Computed values

Within DFT-PBEsol, CoNi2Cu2 (R3m, No. 160) (+1.5% (0001) biaxial strain) is found to have a calculated energy gap of 0.00 eV. Within WC, Pb2ZrSnO6 (R3m, No. 160) (uniaxial [0001] strain of -2.25%) is found to have a calculated energy gap of 2.73 eV. Within HSE06@PBE, ordered BiTe0.5Se0.5 (P3m1, No. 156) (under biaxial strain of +2% in the (0001) plane, other dimensions fixed) (remark: doubtful: the step to a band edge, which was taken from another method's bands, may not hold here) is found to have a calculated energy gap of 0.31 eV. Within HSE06@PBE, HfSiO4 (Cmmm, No. 65) is found to have a calculated energy gap of 3.71 eV. Measurements on HfSiO4 (amorphous) find a band gap of 6.0 eV. SnWO5 (Pm, No. 6) (uniaxial [001] strain of +3.6%) was studied in HSE06@PBE, where its calculated energy gap equals 1.98 eV. Sc2RuAlO6 (C2/m, No. 12) (P = 12 GPa) was studied in DFT-PBEsol, where its calculated energy gap equals 0.00 eV. SiO2 (C2/c, No. 15) (-1.5% (001) biaxial strain) was studied in r2SCAN+D3(BJ), where its calculated energy gap equals 6.20 eV. When unstrained SiO2 (phase not stated) is measured, the band gap is 9.1 eV (298 K). ZrAl3 (I4/mmm, No. 139) (with the lattice vectors of TiAl3) was studied in DFT (LDA), where its calculated energy gap equals 0.00 eV. Measurements on unstrained ZrAl3 (tetragonal, I4/mmm) find a band gap of 0 eV (a metal, no gap). Within WC, KLaCr2O6 (P4/mmm, No. 123) is found to have a calculated energy gap of 0.00 eV. Within GW (G0W0 from PBEsol), BiScO3 (P4mm) (at 5 GPa) is found to have a calculated energy gap of 2.09 eV. KBiO2 (R-3m, No. 166) was studied in PBE0@PBE, where its calculated energy gap equals 2.56 eV. Within DFT-PBE, CoPtPd2Si4 (Pm) (on the lattice of CoPtNi2Si4) is found to have a calculated energy gap of 0.00 eV. Within DFT-PBEsol, Hf2GeO3 (P-6m2) is found to have a calculated energy gap of 0.00 eV. Within revPBE, SnSi5C6 (P3m1) (-3% uniaxial strain along [1-100]) is found to have a calculated energy gap of 0.36 eV. Mo4GaSe8 (F-43m, No. 216) (-1.6% (001) biaxial strain) was studied in DFT (LDA), where its calculated energy gap equals 0.00 eV. Within HSE06@PBE, HfSnO4 (P4/mmm, No. 123) (P = 8 GPa) is found to have a calculated energy gap of 2.59 eV.